Calculated properties

formula; symmetry; method; net magnetic moment μ [μB/atom]
tetragonal HgGaS2Cl; I-42d, no. 122; r2SCAN+rVV10; 0.00
orthorhombic HfCoAs; Pnma, no. 62; r2SCAN meta-GGA; 0.00
NiTi2Mo7S18; Cm; r2SCAN meta-GGA; 0.00
hexagonal UAuSn; P63mc, no. 186; r2SCAN meta-GGA; 0.00
orthorhombic CsVO2(SO4); Pbcm, no. 57; r2SCAN meta-GGA; 0.00
Zn26SnTe27; P3m1; r2SCAN+rVV10; 0.00
monoclinic Ti6GaC5Sb; P21/m, no. 11; r2SCAN meta-GGA; 0.00
monoclinic Bi2SF4; Cm, no. 8; r2SCAN+D4; 0.00